We ran r2SCAN+rVV10 on the band of the symmetric C-H stretch of CH3 bonded to Si (3 modes per cell) at the reacting site before the step O-SiMe3* + [AlMe2(OiPr)]2 → O-Al2Me3(OiPr)2* + SiMe4 (earlier: SiMe3(NMe2) binds at O-H and loses NMe2 as HNMe2) on hydroxylated (101) face of α-cristobalite SiO2 with 4.9 OH nm⁻² present as single silanols (lateral cell size 1.6 nm²) and found that its mean length of the bonds involved in the stretch is 1.095 Å and its k_∥ (Cartesian, interatomic, along the bond) is 30.0 eV/Å².

We ran PBEsol at r2SCAN's lattice on N substituting for O paired with an O vacancy in hafnia in Pca21 (charge +3, at a 3-fold site of O, C1 symmetry, local vibrational mode: the only one, mainly a stretch of O-N) (remark: its lab check passed, but had no case like this; may lie within the host's longitudinal optical band) and found that its harmonic frequency is 838 cm-1.